Simulation summary

compound, symmetry, theory, result
intermetallic SrMgBi2, P4/nmm, r²SCAN+rVV10, real relative permittivity (n² − k²) at 633 nm 9.0; imaginary part of the dielectric constant at a wavelength of 633 nm 4.1
radium lanthanum aluminum oxide RaLaAlO4, P2_12_12_1, r2SCAN, dNN(Al–O) 1.75 Å; dNN(La–O) 2.38 Å; dNN(Ra–O) 2.64 Å